Calculated properties

| formula | case | functional | shortest adsorbate-to-substrate N–Ru bond distance [Å] | shortest adsorbate-to-substrate O–Ru bond distance [Å] | length of the N–N bond in the adsorbed state [Å] | d(N–O) in the adsorbate [Å] |
|---|---|---|---|---|---|---|
| N2O adsorbed on Ru(0001) precovered with 2.9 PF3 per nm² | 1.02 nm² cell | rev-vdW-DF2 | 1.99 | 2.08 | 1.38 | 1.38 |